When shandite-type Ni3Sn2S2 (space group R-3m) is calculated with PBEsol, the resistivity at 300 K of a square wire 8 nm wide is 55.3 μΩ cm. We ran PBEsol on Y2Os3Be (space group R-3m) and found that its density is 12.58 g/cm³ and its states at Fermi level is 0.70 per eV per atom. We ran r²SCAN+rVV10 on cesium antimonide (CsSb2) (space group C2/m) and found that its volume is 40 Å³/atom. We ran r²SCAN+rVV10 on K2PdBi (space group Cmcm) (remark: the magnetic order is undecided) and found that its net moment is 0.1 μB/atom. We ran r²SCAN+rVV10 on lithium zinc selenide (Li2ZnSe2) (space group P3m1) and found that its net moment is 0.0 μB/atom. We ran r²SCAN+rVV10 on lead hafnium sulfide (Pb2HfS4) (space group Cmce) (remark: without LO-TO splitting) and found that its top optical phonon is 431 cm-1. When Br4 Cl1 In1 Sn2 (space group I4/mcm) is calculated with r2SCAN, the net moment is 0.0 μB/atom. When titanium ruthenium hydride (TiRuH3) (space group Cmcm) is calculated with r2SCAN, the net moment is 0.0 μB/atom. When LaTaO4 (space group Cmc21) is calculated with at 0 K, r²SCAN, the largest clamped Pockels coefficient r is 14.52 pm/V, the clamped n³r in the best direction is 149.5 pm/V and the largest clamped n³r over the permittivity along the field is 3.60 pm/V. When Ag2 Br1 Ga1 Te2 (space group I-4m2) is calculated with HSE06, the net moment is 0.0 μB/atom. We ran r²SCAN+rVV10 on O2 Te1 (space group P21) (spin polarisation off) and found that its energy of formation is -1.1 eV/atom. When O2 Te1 (P41212) is measured, the formation enthalpy is -322.6 kJ/mol (298 K). When ThWB2 (space group Pnma) is calculated with r2SCAN, the net moment is 0.0 μB/atom.